Pt9Cu2Zn in P4/mmm by DFT-r2SCAN => optical dielectric constant (real part, 633 nm) -19, ε2 at 633 nm 23
Ca2Mg3Pt2Sn in Cm by DFT-r2SCAN => optical dielectric constant (real part, 633 nm) -5.6, ε2 at 633 nm 11
Pd7O8 in Pm-3 by DFT-r2SCAN => optical dielectric constant (real part, 633 nm) 8.5, ε2 at 633 nm 17
RbAgHfTeSeS in P21/m by r2SCAN+rVV10 => optical dielectric constant (real part, 633 nm) 9.7, ε2 at 633 nm 1.8
ZrV2B2 in I4/mmm by DFT-r2SCAN => optical dielectric constant (real part, 633 nm) 6.7, ε2 at 633 nm 21
Ti3BiN in Cmcm by DFT-r2SCAN => optical dielectric constant (real part, 633 nm) 1.2, ε2 at 633 nm 16
C10H8BrS8 in C2/c by r2SCAN+rVV10 => optical dielectric constant (real part, 633 nm) 4.0, ε2 at 633 nm 0.61
Sr2MgCu4Si3 in P-4m2 by DFT-r2SCAN => optical dielectric constant (real part, 633 nm) -5.1, ε2 at 633 nm 10
BaLa5P6 in C2/m by r2SCAN+rVV10 => optical dielectric constant (real part, 633 nm) 5.6, ε2 at 633 nm 6.0
La4Ag2ZnAl in R-3m by DFT-r2SCAN => optical dielectric constant (real part, 633 nm) -3.1, ε2 at 633 nm 17
Ca2Pd3GaAl4 in P-4m2 by DFT-r2SCAN => optical dielectric constant (real part, 633 nm) -13, ε2 at 633 nm 12
Mn3Co in Cmcm by DFT-r2SCAN => optical dielectric constant (real part, 633 nm) 9.3, ε2 at 633 nm 26
Mn2Co2Ni2InGa in P-4m2 by DFT-r2SCAN => optical dielectric constant (real part, 633 nm) -0.32, ε2 at 633 nm 23
Chevrel-phase YbMo6S8 by DFT-r2SCAN => optical dielectric constant (real part, 633 nm) 22, ε2 at 633 nm 9.1
TiTa5C3 in C2/m by DFT-r2SCAN => optical dielectric constant (real part, 633 nm) 5.6, ε2 at 633 nm 19
LaPdCuAu in R3m by DFT-r2SCAN => optical dielectric constant (real part, 633 nm) -5.3, ε2 at 633 nm 17
MgZrAu4 in Cmmm by DFT-r2SCAN => optical dielectric constant (real part, 633 nm) 11, ε2 at 633 nm 15
Ti2Ni3PdAl2 in P-4m2 by DFT-r2SCAN => optical dielectric constant (real part, 633 nm) 7.7, ε2 at 633 nm 16
ScMgPtGa in F-43m by DFT-r2SCAN => optical dielectric constant (real part, 633 nm) -4.0, ε2 at 633 nm 8.3
Ag5Al2 in C2/m by DFT-r2SCAN => optical dielectric constant (real part, 633 nm) -12, ε2 at 633 nm 14
CaGa2Bi2 in R-3m by r2SCAN+rVV10 => optical dielectric constant (real part, 633 nm) 19, ε2 at 633 nm 16
La2AgZn3 in Fmmm by DFT-r2SCAN => optical dielectric constant (real part, 633 nm) -11, ε2 at 633 nm 15
Au2PoS in Cm by r2SCAN+rVV10 => optical dielectric constant (real part, 633 nm) 3.6, ε2 at 633 nm 20
V3MoRu in C2/m by DFT-r2SCAN => optical dielectric constant (real part, 633 nm) 2.2, ε2 at 633 nm 34
Sc3ZrC2Te2 in P3m1 by DFT-r2SCAN => optical dielectric constant (real part, 633 nm) 8.6, ε2 at 633 nm 13
Sr3Ir4Ge4 in Immm by DFT-r2SCAN => optical dielectric constant (real part, 633 nm) -0.35, ε2 at 633 nm 18
Zn2In3Ga4 in C2/m by DFT-r2SCAN => optical dielectric constant (real part, 633 nm) -42, ε2 at 633 nm 22
TaIr2Zn in I4/mmm by DFT-r2SCAN => optical dielectric constant (real part, 633 nm) 17, ε2 at 633 nm 18
Ca3Pd2In3Ge in P-62m by DFT-r2SCAN => optical dielectric constant (real part, 633 nm) 1.5, ε2 at 633 nm 19
PdAg2Au in I4/mmm by DFT-r2SCAN => optical dielectric constant (real part, 633 nm) -7.6, ε2 at 633 nm 12
rocksalt LaSb by r2SCAN+rVV10 => optical dielectric constant (real part, 633 nm) 9.1, ε2 at 633 nm 9.0
fluorite-type GdH2 by DFT-r2SCAN => optical dielectric constant (real part, 633 nm) 1.9, ε2 at 633 nm 3.2